In2SbTe (P4/mmm), (111) surface by r²SCAN+rVV10 -> surface energy σ 0.52 J/m^2
Ba8La15O32Sb (R-3m), (0001) slab by DFT (r2SCAN) (remark: may be polar) -> surface energy σ 0.78 J/m^2
trirutile Cr2O6W, (100) slab by DFT (r2SCAN) -> surface energy σ 1.50 J/m^2
CuTe4V2 (Fd-3m), (311) slab by r²SCAN+rVV10 -> surface energy σ 0.62 J/m^2
CrLa7O48Sb8Ti8 (P312), (0001) slab by DFT (r2SCAN) -> surface energy σ 1.18 J/m^2
RuSb (Pnma), (001) slab by r²SCAN+rVV10 -> surface energy σ 1.78 J/m^2
Ga2KPt3 (P6/mmm), (10-10) slab by DFT (r2SCAN) -> surface energy σ 1.14 J/m^2
ordered CdGeAs1.5P0.5 (C2), (201) slab by DFT (r2SCAN) -> surface energy σ 0.65 J/m^2
FO5TiTlW (Ima2), (100) slab by DFT (r2SCAN) -> surface energy σ 0.72 J/m^2
Ag2SnTe2S (Cc), (010) surface by DFT (r2SCAN) -> surface energy σ 0.27 J/m^2
pyrochlore Mn2O7Sc2, (110) slab by DFT (r2SCAN) (remark: may be polar) -> surface energy σ 1.66 J/m^2
Ge2Ni4Zr (P42/mnm), (211) slab, without spin polarization by DFT (r2SCAN) -> surface energy σ 1.81 J/m^2
B3Co10Fe (Fm-3m), (100) slab by DFT (r2SCAN) -> surface energy σ 2.72 J/m^2
Ge7Pb (P-43m), (311) slab by DFT (r2SCAN) -> surface energy σ 0.82 J/m^2
τ-boride B6Ni20Ti3, (100) slab, without spin polarization by DFT (r2SCAN) -> surface energy σ 2.75 J/m^2
Ge4Ir4Na3 (I-43m), (310) slab by DFT-PBEsol -> surface energy σ 1.23 J/m^2